{"compound": "ZnIn₂SeS₃", "space_group": "P1, triclinic", "method": "r2SCAN", "remark": "signs depend on the cell's orientation", "SHG coefficient d31 [pm/V]": -0.77, "SHG coefficient d33 [pm/V]": 0.63, "SHG coefficient d13 [pm/V]": -0.59, "SHG coefficient d16 [pm/V]": -0.56}
{"compound": "Ca2ZnSi2O7", "space_group": "P-421m", "method": "r2SCAN", "remark": "signs depend on the cell's orientation", "SHG coefficient d14 [pm/V]": -0.06}
{"compound": "Cs₃As₅O₉", "space_group": "P31m, trigonal", "method": "r2SCAN", "remark": "signs depend on the cell's orientation", "SHG coefficient d33 [pm/V]": -1.24, "SHG coefficient d31 [pm/V]": 1.12, "SHG coefficient d11 [pm/V]": -0.76}
{"compound": "KMgBO₃", "space_group": "P2₁3, cubic", "method": "r2SCAN", "remark": "signs depend on the cell's orientation", "SHG coefficient d14 [pm/V]": 0.12}
{"compound": "Sn₃PS₄F₃", "space_group": "R3, rhombohedral", "method": "r2SCAN", "remark": "signs depend on the cell's orientation", "SHG coefficient d31 [pm/V]": 10.8, "SHG coefficient d33 [pm/V]": -8.38, "SHG coefficient d11 [pm/V]": -0.85, "SHG coefficient d22 [pm/V]": -0.53}
{"compound": "Ca₃GeS₄", "space_group": "Pmm2, orthorhombic", "method": "r2SCAN", "remark": "signs depend on the cell's orientation", "SHG coefficient d31 [pm/V]": -149, "SHG coefficient d33 [pm/V]": -38.7, "SHG coefficient d32 [pm/V]": -4.92}
{"compound": "AgPd(BF4)F2", "space_group": "P1", "method": "r2SCAN", "remark": "signs depend on the cell's orientation", "SHG coefficient d22 [pm/V]": 35.9, "SHG coefficient d32 [pm/V]": -24.3, "SHG coefficient d11 [pm/V]": -12.3, "SHG coefficient d12 [pm/V]": -11.3, "SHG coefficient d31 [pm/V]": -10.4, "SHG coefficient d33 [pm/V]": 6.69}
{"compound": "ScInSeS", "space_group": "R3m, rhombohedral", "method": "r2SCAN", "remark": "signs depend on the cell's orientation", "SHG coefficient d33 [pm/V]": -67.4, "SHG coefficient d22 [pm/V]": 24.2, "SHG coefficient d31 [pm/V]": 5.42}
{"compound": "Ga₃AsS₃", "space_group": "Cm, monoclinic", "method": "r2SCAN", "remark": "signs depend on the cell's orientation", "SHG coefficient d11 [pm/V]": 35.2, "SHG coefficient d32 [pm/V]": -15.8, "SHG coefficient d13 [pm/V]": -15.2, "SHG coefficient d31 [pm/V]": 14.2, "SHG coefficient d33 [pm/V]": 12.5, "SHG coefficient d12 [pm/V]": 2.19}
{"compound": "SrAg2SnSeS3", "space_group": "P1", "method": "r2SCAN", "remark": "signs depend on the cell's orientation", "SHG coefficient d23 [pm/V]": 8.63, "SHG coefficient d12 [pm/V]": 3.40, "SHG coefficient d11 [pm/V]": -2.87, "SHG coefficient d22 [pm/V]": -2.54, "SHG coefficient d14 [pm/V]": -2.42, "SHG coefficient d33 [pm/V]": 1.82}
{"compound": "Nb12WO33", "space_group": "C2", "method": "r2SCAN", "remark": "signs depend on the cell's orientation", "SHG coefficient d22 [pm/V]": 6.67, "SHG coefficient d23 [pm/V]": 1.48, "SHG coefficient d16 [pm/V]": 0.43, "SHG coefficient d14 [pm/V]": -0.17}
{"compound": "GeS₂", "space_group": "I-42d, tetragonal", "method": "r2SCAN", "remark": "signs depend on the cell's orientation", "SHG coefficient d14 [pm/V]": 21.7}
{"compound": "alpha-ZnCl₂", "method": "r2SCAN", "remark": "signs depend on the cell's orientation", "SHG coefficient d14 [pm/V]": 1.74}
{"compound": "Mg₂InVN₄", "space_group": "Pmn2₁, orthorhombic", "method": "r2SCAN", "remark": "signs depend on the cell's orientation", "SHG coefficient d33 [pm/V]": -13.0, "SHG coefficient d31 [pm/V]": 9.57, "SHG coefficient d32 [pm/V]": 7.73}
{"compound": "Sm₃WO₆(BO₃)", "space_group": "P6₃, hexagonal", "method": "r2SCAN", "remark": "signs depend on the cell's orientation", "SHG coefficient d33 [pm/V]": -1.26, "SHG coefficient d31 [pm/V]": 0.31}
{"compound": "Li₂CaHfF₈", "space_group": "I-4, tetragonal", "method": "r2SCAN", "remark": "signs depend on the cell's orientation", "SHG coefficient d31 [pm/V]": -0.16, "SHG coefficient d14 [pm/V]": -0.06}